Simulation summary

[LDA] face-centered cubic cobalt, (1 1 1) surface, 12.2 Å thick film: work function φ = 5.4 eV [experiment: Co (fcc, Fm-3m): work function 5 eV]